F-43m CdS(110) on P63/mmc CaIn2P2(10-10) was studied in r2SCAN+rVV10 with HSE06 band edges, where its ΔEv (film relative to the substrate) equals -2.45 eV and its ΔEc (film relative to the substrate) equals -1.48 eV.
a PtTa gate on a-ZrO2 was studied in r2SCAN meta-GGA (remark: a learned potential made the glass), where its work function of the separated electrode equals 4.30 eV and its unrelaxed Wad equals 3.19 J/m^2.
Within r2SCAN+rVV10 with HSE06 band edges, P63/mmc Li3P(10-10) on Pnma GeS(100), fit 2 is found to have a ΔEv (film relative to the substrate) of -0.0285 eV and a ΔEc (film relative to the substrate) of -0.432 eV.
Within r2SCAN+rVV10, a film of Li2AgSb(110) on trigonal SiO2(01-11) is found to have a work of separation of 1.36 J/m^2, a shortest interfacial contact distance of 1.78 angstrom and a potential step due to the interface dipole of -0.0402 eV.
Within DFT (PBEsol), orthorhombic Al4CaSr (Imm2) is found to have a cell volume per atom of 23.3 Å^3/atom.
I-42d AgAlTe2(110) on F-43m GaSb(110) was studied in r2SCAN+rVV10 with HSE06 band edges, where its ΔEv (film relative to the substrate) equals -0.863 eV and its ΔEc (film relative to the substrate) equals 0.484 eV.
Within r2SCAN+rVV10 with HSE06 band edges, Pd2Si(10-10)/ThSiO4(100) (remark: this method failed a lab check: a barrier's change between two metals on one substrate) is found to have a Schottky barrier height for electrons of 2.06 eV and a Schottky barrier height for holes of 4.75 eV.
Within HSE06+SOC, the InGaSb (In content 25%)/AlGaSb (Al content 56.25%) heterojunction, coherently strained to (001)-oriented In0.25Ga0.75Sb is found to have a ΔEc (second layer relative to the first layer) of 0.581 eV, a ΔEv (first layer relative to the second layer) of 0.238 eV, a calculated band gap Eg of the first layer of 0.320 eV and a calculated band gap Eg of the second layer of 1.14 eV.
Pm-3m TmTl(110) on Pnma Sr2Si(100) was studied in r2SCAN+rVV10 with HSE06 band edges (remark: this method failed a lab check: a barrier's change between two metals on one substrate; 4f levels left out), where its Schottky barrier height for electrons equals 0.209 eV and its Schottky barrier height for holes equals 0.583 eV.
Within r2SCAN+rVV10, a film of BaZnO2(10-12) on AlInAs2(100) [zincblende (110)], coincidence cell 2 is found to have a work of separation of 2.09 J/m^2, a shortest interfacial contact distance of 1.72 angstrom and a potential step due to the interface dipole of -1.63 eV.
Within r2SCAN+rVV10 with HSE06 band edges, NiSi(001)/Ca4P2O(001) (remark: this method failed a lab check: a barrier's change between two metals on one substrate) is found to have a Schottky barrier height for electrons of 0.365 eV and a Schottky barrier height for holes of 1.67 eV.
Within r2SCAN meta-GGA, tetragonal Al3Mn (I4/mmm) is found to have a calculated density of 3.92 g/cm3, an energy above the convex hull of competing phases of 4 meV per atom, a cohesive energy of 3.72 eV/atom and a Fermi-level density of states of 0.40 per eV per atom. In the lab, Al3Mn (phase not stated) shows a density of 3.896 g/cm³ (X-ray).
Ga2Si2O7 (P21/c) was studied in r2SCAN meta-GGA, where its compression modulus equals 130 GPa.
Within r2SCAN+rVV10, a film of InGaSb2(001) [zincblende (100)] on FeF2(001) is found to have a work of separation of 0.840 J/m^2, a shortest interfacial contact distance of 2.34 angstrom and a potential step due to the interface dipole of 0.377 eV.
Fm-3m Co(100) on Pmc21 AlGaN2(010) [wurtzite (10-10)] was studied in r2SCAN+rVV10 (remark: this method failed a lab check: work of separation), where its work of separation equals 2.43 J/m^2.
a tetragonal ScNd2Si2(110) slab (P4/mbm) was studied in r2SCAN meta-GGA, where its work function φ equals 2.89 eV.
a film of LuMg(100) on LaS(100) was studied in r2SCAN+rVV10, where its work of separation equals 1.46 J/m^2, its shortest interfacial contact distance equals 2.66 angstrom and its V_CPD equals 1.16 eV.
Within r2SCAN+rVV10, a film of Ti(10-10) on Mg2NF(001) (remark: this method failed a lab check: work of separation) is found to have a work of separation of 2.17 J/m^2.
Within r2SCAN+rVV10, a film of KNbO3(100) on GaAs(100), coincidence cell 2 is found to have a work of separation of 0.743 J/m^2, a shortest interfacial contact distance of 1.91 angstrom and a potential step due to the interface dipole of -2.90 eV.
Within r2SCAN meta-GGA, UNiAs2 (P4/nmm) (remark: the crystal is unstable) is found to have an exothermicity of the reaction with Mg(s) of 1.17 eV per Mg atom.
Within a dielectric-dependent hybrid+SOC, K0.5Na0.5TaO3/YScO3 on Ba0.5Pb0.5TiO3(001) is found to have a ΔEv (first layer relative to the second layer) of -0.122 eV, a calculated band gap Eg of the first layer of 3.91 eV and a calculated band gap Eg of the second layer of 6.64 eV.
the InTaO4(010)–Ag(001) interface was studied in r2SCAN+rVV10 with HSE06 band edges, where its Schottky barrier height for electrons equals 2.09 eV.
a Nb3Ti gate on a-HfO2 was studied in r2SCAN meta-GGA (remark: a learned potential made the glass; this method failed a lab check: effective work function on HfO₂), where its effective work function of the metal on the dielectric equals 3.77 eV.
Within HSE06+SOC, the GaSb/In0.8125Al0.1875As0.5Sb0.5 heterojunction, coherently strained to (001)-oriented GaSb is found to have a ΔEc (second layer relative to the first layer) of -0.376 eV, a ΔEv (first layer relative to the second layer) of 0.220 eV, a calculated band gap Eg of the first layer of 0.589 eV and a calculated band gap Eg of the second layer of 0.433 eV.
Within r2SCAN+rVV10, a film of LuS(100) on CuAl2(101) is found to have a work of separation of 1.52 J/m^2, a shortest interfacial contact distance of 2.69 angstrom and a V_CPD of -2.28 eV.
Within r2SCAN+rVV10, R-3m PtCoO2(0001) on Fm-3m Au(111), fit 3 is found to have a work of separation of 3.85 J/m^2, a shortest interfacial contact distance of 2.58 angstrom and a V_CPD of 0.0632 eV.
a film of IrSi(101) on InAs(110) was studied in r2SCAN+rVV10 (remark: this method failed a lab check: work of separation), where its work of separation equals 1.48 J/m^2.
Within r2SCAN+rVV10, a film of KInTe2(110) on MgI2(0001) is found to have a work of separation of 0.159 J/m^2, a shortest interfacial contact distance of 3.71 angstrom and a potential step due to the interface dipole of -0.0497 eV.
InSb(110) on MgF2(110) was studied in r2SCAN+rVV10 with HSE06 band edges, where its ΔEv (film relative to the substrate) equals 6.42 eV and its ΔEc (film relative to the substrate) equals -3.12 eV.
AgGaTe2(103) on BaO(100) was studied in r2SCAN+rVV10 with HSE06 band edges, where its ΔEv (film relative to the substrate) equals 0.564 eV and its ΔEc (film relative to the substrate) equals -1.60 eV.
Within r2SCAN+rVV10 with HSE06 band edges, BiBrTe on SnS2 (remark: this method failed a lab check: barrier for holes) is found to have a ΔEv (bottom layer relative to the top layer) of -1.41 eV.
Within r2SCAN+rVV10, a film of Ti5Al2C3(0001) on As2Te3(100) (remark: this method failed a lab check: work of separation) is found to have a work of separation of 3.20 J/m^2.